We ran optB88-vdW//rev-vdW-DF2 on the reaction of MoCl4(g) with 3 SiH3CH3(g) to give MoSi2(s), SiCl4(g), 3 H2(g) and 3 CH4(g) (remark: this method missed its lab check, putting depositions too far uphill) and found that its electronic energy change of the reaction, ΔE is -4.56 eV, its ΔrG at 200 °C, pi = 1 bar for every gas is -5.56 eV, its ΔrG at 300 °C, pi = 1 bar for every gas is -5.78 eV and its ΔrG at 400 °C, pi = 1 bar for every gas is -6.00 eV.
We ran RPBE//rev-vdW-DF2 on the reaction Ru(CH2CHCHCH2)(PhEt)* → Ru(PhEt)* + CH2CHCHCH2* on Ru(0001) precovered with 5.0 O per nm² (1.59 nm² cell, PhEt: ethylbenzene) (remark: a pose with a barely broken bond is lower; an adsorbed state may be short-lived; the barrier may be far too high, as the path may not begin at the reactant's lowest pose; DFT didn't follow the whole path; the reactant is unbound in this method, so this means little) and found that its forward activation barrier from the adsorbed reactant is 0.90 eV.
When the reaction (CH3)3CNH2* → CH3C(CH2)(CH3)NH2* + H* on Mo(110) precovered with 5.3 I per nm² (1.12 nm² cell) is calculated with rev-vdW-DF2, the length of the breaking C-H bond in the transition state is 1.60 Å, the TS imaginary mode frequency with a frozen slab (absolute value) is 948 cm⁻¹, the net Bader charge of the adsorbate at the transition state is -0.40 e and the ZPE correction to the forward barrier is -0.18 eV.
We ran PBEsol ΔSCF on r2SCAN+rVV10 geometries on a Zr atom (bonded to 4 N, and to Cu of the surface) of intact adsorbed Zr(NEtMe)4 on bare Cu(111) surface (coverage 0.67 × 10¹⁴ cm⁻²) (remark: its lab check passed, but had no case like this; its calibration, in a metal, may not carry over; less sure for a transition metal in a compound) and found that its Zr 3d5/2 core-level binding energy relative to EF (calibrated against one experimental peak) is 180.21 eV.
When a near-interface Se vacancy with one extra H atom in the a-Al2O3/1L WSe2 stack (z = 1.6 Å into the WSe2 monolayer, with z = 0 at interface 1) is calculated with HISS (remark: one site in one model; includes a wider rearrangement of the stack; not checked against measurements), the binding energy of H relative to a free H atom (positive if bound), charge state -1 before and after binding is 2.62 eV, the binding energy of H relative to a free H atom (positive if bound), charge state -2 before and after binding is 2.61 eV and the Eb relative to an isolated H atom (positive if bound), EF at the conduction-band minimum of monolayer WSe2 is 2.62 eV.
When P_Si–H_i in hafnon (hafnium orthosilicate) (charge -1, spin 1/2, about C1 symmetry, nucleus: O with 1 P at 1.73 Å and 2 Hf at 2.09 to 2.12 Å, 1.73 Å from the atom with the most spin) is calculated with DD-PBE0 on HSE06 geometries (remark: this charge is never the stable one), the ¹⁷O isotropic hyperfine coupling constant is -75.2 MHz, the axial component of the ¹⁷O hyperfine tensor, (A∥ − A_iso)/2 is -13.3 MHz and the net spin within the atom's Voronoi cell is 0.091 electrons.
We ran r2SCAN-D4/SMD//B3LYP-D4 with no outer waters on the aqueous conversion of [Ce(C5HF6O2)(H2O)6]²⁺ (square antiprismatic, doublet, ligand bound by 2 carbonyl O) to [Ce(C5HF6O2)(H2O)5]²⁺ (pentagonal bipyramidal, doublet, ligand bound by 2 carbonyl O) (balanced by liquid water; ligand, in any protonation state: hexafluoroacetylacetonate) (remark: not checked against measurements; Ce's f orbital was held fixed, which can move it by several kJ/mol) and found that its ΔG⦵ at 25 °C is 17.2 kJ/mol.
We ran ωB97M-V/SMD//B3LYP-D4 with 12 explicit outer waters on the aqueous ligand substitution [ReO3(OH)(H2O)] + C6H6O2 → [ReO3(C6H5O2)(H2O)] + H2O (ligand, in any protonation state: catecholate) (remark: not checked against measurements, and ωB97M-V/SMD's mean absolute error on binding constants is 2.5 log units; a species may have a lower form; a species often fell apart among outer waters) and found that its log Keq at 25 °C is 2.0 and its standard Gibbs free energy of reaction at 25 °C is -11.4 kJ/mol.
We ran r²SCAN on a vacancy of O next to interstitial H in cubic Y2O3 (Ia-3) (charge -1, C1 symmetry, atom: the defect's H, with 4 Y and 6 O as neighbours) and found that its single-atom spring constant k_max along the stiffest direction with all other atoms clamped is 4.69 eV/Å², its on-site IFC (intermediate axis, other atoms fixed) is 4.57 eV/Å², its self-force constant along the softest principal axis with the rest of the lattice frozen is 3.73 eV/Å² and its harmonic zero-point energy difference (H minus D) is 58 meV.
When carbon-doped cubic BN (space group F-43m), 6.25% B-site substitution, 5.3×10²¹ cm⁻³ (periodic array of neutral dopants, at the undoped r2SCAN lattice, a competing form, site symmetry -43m) is calculated with r²SCAN (remark: not checked against measurements), the energy with respect to the energetically favoured geometry of site symmetry 3m is 0.56 eV, the interatomic distance from C averaged over its first nearest neighbors (1NN) is 1.512 Å and the off-site displacement of the carbon atom is 0.00 Å.
When an O atom (bonded to 3 In and 1 Ga at 1.97 to 2.20 Å) in indium gallium oxide (amorphous, 3 In per 1 Ga) (quenched, defect-free, sample ID 5) is calculated with r2SCAN with semicore states (remark: such values missed their lab check; a learned potential made the glass), the ¹⁷O NMR quadrupolar coupling parameter C_Q is 1.54 MHz.
When an O atom (neighbours Zn at 1.81 Å (which has 3 O), Zn at 1.91 Å (4 O), Zn at 1.95 Å (4 O); 3.3 Å from the defect) at an O vacancy with one H 2.0 Å away (charge 0; as H on metal; the missing O was bonded to 4 Zn; the metals nearest to the vacant site are Zn at 1.9 Å, Zn at 1.9 Å, Zn at 2.3 Å, Zn at 2.4 Å and Zn at 3.4 Å) in indium zinc oxide (amorphous, 1 In per 5 Zn) is calculated with HSE06 on r2SCAN geometries (remark: a learned potential made the glass; it may ionize in a larger cell; this form is never the stable one in HSE06), the s-like net spin within the atom's PAW radius is 0.003 electrons and the α minus β p-electron population in the atom's PAW sphere is 0.023 electrons.
When the reaction OH(surface) + HBr(g) → Br(surface) + H2O(g) on β-Si3N4(0001) with 6.0 OH and 6.0 NH per nm², after replacing 6.0 OH per nm² by Br (1.50 nm² cell) is calculated with rev-vdW-DF2//r2SCAN+rVV10 (remark: not checked against measurements; the starting surface has a lower form), the mean energy of reaction for building up this coverage from zero is 0.30 eV and the avg. reaction energy, initial coverage 4.0 nm⁻², final coverage as stated is 0.29 eV.
We ran LAK on r2SCAN geometries on a Ga atom (with a share of the trapped electrons; neighbours O at 1.88, 1.92 and 1.98 Å; nearest metal Ga at 2.47 Å; 1.63 Å from the defect) at an O vacancy (charge 0; the missing O was bonded to 1 In and 2 Ga; nearest metals Ga at 1.6 Å, Ga at 1.6 Å, In at 2.9 Å, Ga at 3.1 Å and Zn at 3.1 Å) in amorphous In-Ga-Zn oxide (In:Ga:Zn = 1:2:1) (remark: such values missed their lab check; a learned potential made the glass) and found that its ⁷¹Ga QCC (C_Q) is -28.6 MHz and its η (EFG) is 0.82.
When the etch reaction CaO(s) + 2 HCl(g) + NH3(g) → CaCl2(NH3)(g) + H2O(g) of CaO bulk phase (Fm-3m) is calculated with HSE06-D3(BJ)//r2SCAN+rVV10 (remark: only r2SCAN+rVV10 has a lab check's verdict), the overall reaction energy per atom removed is -0.03 eV.
When the Cd_i defect in dipalladium silicide (P-62m, #189) is calculated with PBEsol on r2SCAN geometries (remark: not checked against measurements), the Cd defect formation energy (reference: elemental bulk Cd) is 0.87 eV.
We ran r²SCAN on AuSn (P63/mmc, #194) (structure type NiAs, shear plane (0001), shear direction [1-100], other σij = 0) and found that its strain along the plane normal under 1.4% shear is 0.0 %, its strain along the plane normal under 3.5% shear is 0.0 %, its strain along the plane normal under 7% shear is 0.1 %, its strain along the plane normal under 10.5% shear is 0.4 %, its strain along the plane normal under 12.2% shear is 0.6 % and its strain along the plane normal under 13% shear is 0.6 %.
When a surface Zr atom (bonded to 6 O, and to O of the adsorbate; 1.5 Å below the adsorbate-free surface's top heavy atom) beside intact adsorbed EtCOOH on hydroxylated monoclinic ZrO2(-111), with 4.5 bridging OH per nm² (coverage 0.75 per nm²) is calculated with PBEsol ΔSCF on r2SCAN+rVV10 geometries (remark: its lab check passed, but had no case like this; its calibration, in a metal, may not carry over; at best metastable, as a reacted form is lower; a bond of the surface opens; less sure for a transition metal in a compound), the Zr 3d5/2 core ionization energy (relative to the vacuum level of the surface with no adsorbate, calibrated using one experimental peak) is 185.89 eV.
When a large monolayer-high island on the (100) surface of nickel (Fm-3m, #225) (non-reconstructed, 0 K Wulff shape, step directions considered: [010] and [011]) is calculated with LDA on rescaled PBEsol geometries (remark: the same calculation in r2SCAN+rVV10 missed its lab check), the island shape anisotropy (largest width over smallest width) is 1.37, the relative contribution of step edges parallel to [010] to the island perimeter is 4 % and the relative contribution of step edges parallel to [011] to the island perimeter is 96 %.
When Se on P's site in zinc-blende GaP (F-43m) (charge +1, atom: Ga with 3 P at 2.34 Å and 1 Se at 2.52 Å, 2.5 Å from the defect) is calculated with PBEsol ΔSCF on r2SCAN geometries (remark: such values missed their lab check, which had only other elements; one k-point can split like atoms by about 0.3 eV), the Ga 2p XPS chemical shift relative to the defect-free host is 0.57 eV.
We ran r²SCAN on a Zn atom (bonded to 4 O; 3.00 Å from the defect) at an O vacancy with one H 2.1 Å away (charge -1; as H on metal; the missing O was bonded to 1 Ga and 2 Zn; the metals nearest to the vacant site are Ga at 1.4 Å, Zn at 1.7 Å, Zn at 1.7 Å, Zn at 2.9 Å and Ga at 3.2 Å) in gallium zinc oxide (amorphous, 1 Ga per 5 Zn) (remark: not checked against measurements; a learned potential made the glass; metals trap two of the electrons, and in HSE06 such forms are almost never as stable as charge +1; without the cell's charged background, about 0.2 eV higher per unit of positive charge; with the core hole its sign may differ) and found that its initial-state Zn 1s core-level binding energy shift relative to the Zn average in the defect-free film is -0.19 eV and its initial-state Zn 1s core-level binding energy shift relative to the same atom in the defect-free structure is -0.22 eV.
We ran LAK on r2SCAN geometries on an O atom (bonded to 2 In and 1 Zn; 2.99 Å from the defect) at an O vacancy with one H 4.0 Å away (charge -1; as H on metal; the missing O was bonded to 2 In and 2 Zn; the metals nearest to the vacant site are Ga at 1.6 Å, In at 1.6 Å, Zn at 2.1 Å, Ga at 3.2 Å and Zn at 3.4 Å) in amorphous In-Ga-Zn-O (In:Ga:Zn = 3:1:1) (remark: such values missed their lab check; a learned potential made the glass; it may ionize in a larger cell; metals trap two of the electrons, and in HSE06 such forms are almost never as stable as charge +1; the sign means little, as η is near 1) and found that its ¹⁷O NMR quadrupolar coupling parameter C_Q is -3.09 MHz.
When the W_In defect in wurtzite indium(III) nitride (P63mc, #186) (defects of charge +3 at 1 × 10²⁰ cm⁻³, no scattering by free electrons or holes) is calculated with PBEsol (partly with r2SCAN force constants) + T-matrix and Boltzmann transport (remark: the same calculation in r2SCAN missed its lab check on dopants that give free carriers; the defect's scattering is probably a little low; from a small supercell, whose images affect the defect strongly; the host's gap nearly or wholly closes in this functional), the κL (⊥ c, 300 K) is 48.5 W/mK and the κph(300 K) along c is 49.6 W/mK.
We ran r²SCAN on Lu_Hf–S_O in baddeleyite-type hafnium dioxide (ground-state configuration in each charge state) (remark: not checked against measurements) and found that its minimum eigenvalue of the elastic dipole tensor P(q = +1), electron chemical potential at the VBM (positive for a defect that expands the host) is 12.8 eV, its second-largest principal value of the elastic dipole tensor Pij at q = +1 with the Fermi level at the valence band edge (positive sign for expansion) is 17.8 eV and its P_max(q = +1, EF = E_VBM), largest eigenvalue of the elastic dipole tensor (positive = expansion) is 25.0 eV.